trigonal ScTaC [P-3m1, #164] by r2SCAN -> maximum local moment m_max 0.09 μB, Js 0.00 T, abs((N_↑ − N_↓)/(N_↑ + N_↓)) at EF 0.00 %, energy of the lowest non-ferromagnetic order relative to the ferromagnetic state -22 meV per magnetic atom
rhombohedral K2Pt(IO3)6 [R-3, #148], (10-11) surface, on: cation by r2SCAN -> energy of adsorption of CO at a metal or metalloid ion site -0.18 eV, energy of adsorption of H2O at a metal or metalloid ion site -0.79 eV, adsorption energy difference (CO minus H2O) at a metal or metalloid cation site 0.60 eV
Gd2Ru2O7 [Fd-3m] by r2SCAN+U -> formation energy per atom -2.40 eV per atom
orthorhombic Pd5Al [Pnma, #62] by r2SCAN -> rigidity modulus 55 GPa, tensile modulus 149 GPa
rhombohedral CaNbN2 [R-3m, #166] by PBEsol -> bulk elastic modulus 208 GPa
Ba17SrCr12S36 [C2] by HSE06 (remark: the magnetic order is undecided) -> maximum local moment m_max 2.89 μB, Js 0.00 T
inverse perovskite Sc3InN by r2SCAN -> net spin moment 0.00 Bohr magnetons per atom
tetragonal Sc5Pt2Sb [I4/mcm, #140] by PBEsol -> formation energy per atom -0.97 eV per atom
orthorhombic HgZn3Se4 [Pmn21, #31] by r2SCAN+rVV10 -> calculated density 6.19 g/cm3, energy above the convex hull of competing phases 15 meV per atom, cohesive energy per atom 2.74 eV per atom
RbBa2Bi5 [Cmc21] by r2SCAN+rVV10 -> volume per atom 39.8 Å³/atom
Nowotny–Juza LiZnP, (111) surface by r2SCAN (remark: may be polar) -> γ_surf 0.72 J/m^2
SrYBiSe4 [P2/m] by r2SCAN+rVV10 (remark: with spin-orbit coupling) -> energy above the convex hull of competing phases 42 meV per atom
monoclinic MgCd2Te3 [Cc, #9] by rev-vdW-DF2 -> calculated density 5.03 g/cm3, energy above the convex hull of competing phases 2 meV per atom
orthorhombic K2Zn3Te4 [Ibam, #72] by r2SCAN+rVV10 -> rigidity modulus 9 GPa, tensile modulus 25 GPa
BaDy2O4 [Pnma], start: HSE06 by G0W0 from HSE06 (remark: 4f levels left out) -> min. Eg^dir (G0W0, HSE06 start) 5.82 eV, excess of the smallest direct quasiparticle bandgap over the fundamental one in one-shot GW from HSE06 0.00 eV
rhombohedral SrHfP2 [R-3m, #166] by HSE06 -> calculated density 6.01 g/cm3, energy above the convex hull of competing phases -44 meV per atom